{"compound": "Si(100)-(2×1) with the dangling bond of every dimer atom saturated by one H", "system": "surface Si atom (bonded to 3 Si, and to C of the adsorbate; level with the adsorbate-free surface's top heavy atom) beside reacted CH2 (turned into CH3 (with H from the slab, on Si)), surface concentration Γ = 0.85 nm⁻²", "method": "r2SCAN+rVV10", "remark": "other products may be lower", "minimum bond distance r_min(Si–Si) [angstrom]": 2.36, "largest bonded Si–Si distance [angstrom]": 2.41, "Si–C(ads) bond length [angstrom]": 1.89}